Simulation summary

B4 zinc(II) oxide, copper-lithium pair (Cu_Zn–Li_i), charge 0, Cs symmetry | RPBE at r2SCAN's lattice | mean distance from Li to 2 O neighbours (for the defect's Li) 1.843 Å